NiPtO4 (space group #164), -1% uniaxial strain along [0001] by hybrid DFT (HSE06) => calculated smallest direct gap 1.581 eV, orientationally averaged effective hole mass (harmonic average) 2.112 m0
Cs2PdHg2Cl8 (space group C2/m) by rMS-RPBEl => calculated smallest direct gap 2.128 eV
FeRu3Al12 (space group #38) by hybrid DFT (HSE06) => calculated smallest direct gap 1.243 eV
K3RbMgP2 (space group R3m) by hybrid DFT (HSE06) => calculated smallest direct gap 1.264 eV
Na2LiPSe4 (space group #82) by DD-r2SCANH => calculated smallest direct gap 3.074 eV, median optical transition energy 7.560 eV
In5GaAlN7 (space group #160) by DFT-LDA => calculated smallest direct gap 0.588 eV
Pb5SSe3Te (space group #160) by hybrid DFT (HSE06) => calculated smallest direct gap 0.906 eV
Ba2SO (space group Pmma) by hybrid DFT (HSE06) => calculated smallest direct gap 2.323 eV
Na2SeS (space group P63mc), +1.6% biaxial strain in the (10-10) plane, other dimensions held by DFT (r2SCAN) => calculated smallest direct gap 1.105 eV
C20H14N2 (space group #2), at 1 GPa by DD-RSH-CAM => calculated smallest direct gap 3.904 eV
ZnY2SiN4 (space group #121), on the lattice of ZnY2GeN4 by rVV10 => calculated smallest direct gap 1.178 eV
NaBeAs (space group #194), -1% biaxial strain in the (10-10) plane by hybrid DFT (HSE06) => calculated smallest direct gap 2.225 eV
MgPb3Sn2S6 (space group #156), -0.5% biaxial strain in the (0001) plane by PBE0 => calculated smallest direct gap 1.024 eV
Hf3TiS8, 2D slab, -3% biaxial strain in its plane by HISS => calculated smallest direct gap 1.639 eV
Ca5S4Se (space group #12), +2.25% shear strain between [001] and [010] by DFT (r2SCAN) => calculated smallest direct gap 3.135 eV
CdSnCl6 (space group #149) by hybrid DFT (HSE06) => calculated smallest direct gap 2.915 eV
In2Ga3P4As (space group #8) by DFT (PBEsol) => calculated smallest direct gap 0.764 eV
C10Br8N2 (space group #14), at 1 GPa by DFT-LDA => calculated smallest direct gap 2.026 eV
CsNaCd2P2 (space group P4mm) by hybrid DFT (HSE06) => calculated smallest direct gap 0.915 eV
C10H8I2N2Ni (space group #15) by hybrid DFT (HSE06) => calculated smallest direct gap 2.363 eV, orientationally averaged effective hole mass (harmonic average) 2.439 m0
PbHgZn2Te4 (space group P3m1) by DFT (PBEsol) => calculated smallest direct gap 0.907 eV
BaGe3Te4 (space group Pm), -0.75% biaxial strain in the (100) plane by hybrid DFT (HSE06) => calculated smallest direct gap 0.884 eV
CSe2 (space group #62) by HSE06+D3 => calculated smallest direct gap 3.425 eV, orientationally averaged effective hole mass (harmonic average) 1.569 m0
In2Al4As3P3 (space group P3m1), +1.5% biaxial strain in the (0001) plane by GLLB-SC => calculated smallest direct gap 2.022 eV